DFT results

With evGW0, we obtain for ZnGaPS (R3m, rhombohedral) a calculated band gap of 3.10 eV.
With DFT-r2SCAN, we obtain for the (010) surface plane of HfTi7O16 (P1, triclinic) a surface energy of 1.16 J/m².